Simulation summary

According to HISS, V_C–P_C in 4H-carborundum (C h site and C k site, spin polarization 1 μB at q=+2, 0 μB at q=+1, metastable atomic arrangement at q=+2) (remark: such values missed their lab check) has an E(q = +2, R_eq of q = +1) − E(q = +2, R_eq of q = +2) of 0.70 eV, a S_HR in charge state +2, from the geometry of charge state +1 of 16, an accepting-mode phonon energy ħΩ for charge state +2, along the +2/+1 configuration coordinate of 40 meV, an E(q = +1, R_eq of q = +2) − E(q = +1, R_eq of q = +1) of 0.67 eV, a S_HR in charge state +1, from the geometry of charge state +2 of 15 and an accepting-mode phonon energy ħΩ for charge state +1, along the +2/+1 configuration coordinate of 41 meV. At the HSE06 level, H_i–Sn_Hf in monoclinic hafnium(IV) oxide in P2_1/c (total spin moment of 0 μB in the +1 charge state and 1 μB in the 0 charge state) (remark: one charge is never the lowest (negative U); such values missed their lab check) shows an E(q = +1, R_eq of q = 0) − E(q = +1, R_eq of q = +1) of 1.36 eV, a S_HR in charge state +1, from the geometry of charge state 0 of 25, an accepting-mode phonon energy ħΩ for charge state +1, along the +1/0 configuration coordinate of 50 meV, an E(q = 0, R_eq of q = +1) − E(q = 0, R_eq of q = 0) of 1.13 eV, a S_HR in charge state 0, from the geometry of charge state +1 of 24 and an accepting-mode phonon energy ħΩ for charge state 0, along the +1/0 configuration coordinate of 42 meV. According to HISS, V_N–Ti_Si in beta-trisilicon tetranitride (N site with Si coordination number 3 and average bond distance 1.73 Å, supercell moment 0 μB for charge +1, 1 μB for charge 0) (remark: such values missed their lab check) has an E(q = +1, R_eq of q = 0) − E(q = +1, R_eq of q = +1) of 0.83 eV, a S_HR in charge state +1, from the geometry of charge state 0 of 13, an accepting-mode phonon energy ħΩ for charge state +1, along the +1/0 configuration coordinate of 55 meV, an E(q = 0, R_eq of q = +1) − E(q = 0, R_eq of q = 0) of 0.84 eV, a S_HR in charge state 0, from the geometry of charge state +1 of 13 and an accepting-mode phonon energy ħΩ for charge state 0, along the +1/0 configuration coordinate of 55 meV. At the DD-r2SCAN level, Zn_Si–Zn_Si in diamond cubic elemental silicon in Fd-3m (total spin moment of 2 μB in the 0 charge state and 1 μB in the -1 charge state) (remark: the spin is unsure; such values missed their lab check) shows an E(q = 0, R_eq of q = -1) − E(q = 0, R_eq of q = 0) of 0.05 eV, a S_HR in charge state 0, from the geometry of charge state -1 of 2.3, an accepting-mode phonon energy ħΩ for charge state 0, along the 0/-1 configuration coordinate of 22 meV, an E(q = -1, R_eq of q = 0) − E(q = -1, R_eq of q = -1) of 0.05 eV, a S_HR in charge state -1, from the geometry of charge state 0 of 2.2 and an accepting-mode phonon energy ħΩ for charge state -1, along the 0/-1 configuration coordinate of 22 meV. At the r2SCAN level, interstitial O in β-Ga2O3 in C2/m (net spin 1 μB at charge -1 and 0 μB at charge -2, in a metastable form at charge -2) (remark: one charge is never the lowest (negative U); a lower electronic state was found; such values missed their lab check) shows an E(q = -1, R_eq of q = -2) − E(q = -1, R_eq of q = -1) of 1.61 eV, a S_HR in charge state -1, from the geometry of charge state -2 of 59, an accepting-mode phonon energy ħΩ for charge state -1, along the -1/-2 configuration coordinate of 24 meV, an E(q = -2, R_eq of q = -1) − E(q = -2, R_eq of q = -2) of 1.89 eV, a S_HR in charge state -2, from the geometry of charge state -1 of 52 and an accepting-mode phonon energy ħΩ for charge state -2, along the -1/-2 configuration coordinate of 33 meV. At the HISS level, Si on Al's site next to a vacancy of N in wurtzite AlN in P63mc (net spin 1 μB at charge +1 and 0 μB at charge 0) (remark: such values missed their lab check) shows an E(q = +1, R_eq of q = 0) − E(q = +1, R_eq of q = +1) of 0.85 eV, a S_HR in charge state +1, from the geometry of charge state 0 of 14, an accepting-mode phonon energy ħΩ for charge state +1, along the +1/0 configuration coordinate of 52 meV, an E(q = 0, R_eq of q = +1) − E(q = 0, R_eq of q = 0) of 0.82 eV, a S_HR in charge state 0, from the geometry of charge state +1 of 13 and an accepting-mode phonon energy ħΩ for charge state 0, along the +1/0 configuration coordinate of 53 meV. According to DD-r2SCAN, N_i in ordered Hf0.5Zr0.5O2 in Pc (total spin moment of 0 μB in the +1 charge state and 1 μB in the 0 charge state) (remark: a lower electronic state was found; such values missed their lab check) has an E(q = +1, R_eq of q = 0) − E(q = +1, R_eq of q = +1) of 1.76 eV. At the HSE06 level, Te_O in corundum (aluminum(III) oxide) (total spin moment of 1 μB in the -1 charge state and 0 μB in the -2 charge state) (remark: one charge is never the lowest (negative U); such values missed their lab check) shows an E(q = -1, R_eq of q = -2) − E(q = -1, R_eq of q = -1) of 1.84 eV, a S_HR in charge state -1, from the geometry of charge state -2 of 28, an accepting-mode phonon energy ħΩ for charge state -1, along the -1/-2 configuration coordinate of 60 meV, an accepting-mode phonon energy ħΩ for charge state -2, along the -1/-2 configuration coordinate of 63 meV and a PL band width W(0 K) for hole capture by the -2 state of 0.86 eV. According to HISS, N_i in c-diindium trioxide (total magnetic moment 1 μB for q = +4 and 0 μB for q = +3, metastable configuration at q = +3) (remark: the same atoms are lower as another defect; such values missed their lab check) has an E(q = +4, R_eq of q = +3) − E(q = +4, R_eq of q = +4) of 1.73 eV, a S_HR in charge state +4, from the geometry of charge state +3 of 50, an accepting-mode phonon energy ħΩ for charge state +4, along the +4/+3 configuration coordinate of 32 meV, an E(q = +3, R_eq of q = +4) − E(q = +3, R_eq of q = +3) of 2.03 eV, a S_HR in charge state +3, from the geometry of charge state +4 of 47 and an accepting-mode phonon energy ħΩ for charge state +3, along the +4/+3 configuration coordinate of 41 meV. At the DD-r2SCAN level, H_i–Ga_Si in zinc-blende Si0.5Ge0.5 in F-43m (atomically ordered alloy, net magnetization 1 μB/cell (q = -1), 0 μB/cell (q = -2), metastable structure at q = -1) (remark: one charge is never the lowest (negative U); the pair isn't bound at some charges; depends on the cell's size; such values missed their lab check) shows an E(q = -1, R_eq of q = -2) − E(q = -1, R_eq of q = -1) of 0.09 eV, a S_HR in charge state -1, from the geometry of charge state -2 of 5.2, an accepting-mode phonon energy ħΩ for charge state -1, along the -1/-2 configuration coordinate of 17 meV, an E(q = -2, R_eq of q = -1) − E(q = -2, R_eq of q = -2) of 0.11 eV, a S_HR in charge state -2, from the geometry of charge state -1 of 5.7 and an accepting-mode phonon energy ħΩ for charge state -2, along the -1/-2 configuration coordinate of 19 meV. At the DD-r2SCAN level, Fe_Ga–B_Ga in wurtzite gallium mononitride in P6_3mc (total spin moment of 4 μB in the +1 charge state and 5 μB in the 0 charge state) (remark: may be a broken-symmetry spin state; from an extrapolated curve; such values missed their lab check) shows an E(q = +1, R_eq of q = 0) − E(q = +1, R_eq of q = +1) of 1.01 eV and a S_HR in charge state +1, from the geometry of charge state 0 of 25. At the r2SCAN level, V_C–B_C in diamond (carbon) (total spin moment of 2 μB in the -1 charge state and 1 μB in the -2 charge state) (remark: the pair isn't bound at some charges; such values missed their lab check) shows an E(q = -1, R_eq of q = -2) − E(q = -1, R_eq of q = -1) of 0.17 eV, a S_HR in charge state -1, from the geometry of charge state -2 of 2.5, an accepting-mode phonon energy ħΩ for charge state -1, along the -1/-2 configuration coordinate of 67 meV, an E(q = -2, R_eq of q = -1) − E(q = -2, R_eq of q = -2) of 0.15 eV, a S_HR in charge state -2, from the geometry of charge state -1 of 2.4 and an accepting-mode phonon energy ħΩ for charge state -2, along the -1/-2 configuration coordinate of 61 meV.